r2SCAN+rVV10 gives InBN2 (space group P-6m2) (on the lattice of GaBN2) a D(E) averaged from about 0.2 eV below to about 0.2 eV above EF of 0.190 states/eV per atom and an average vF of 4.004 10⁵ m/s.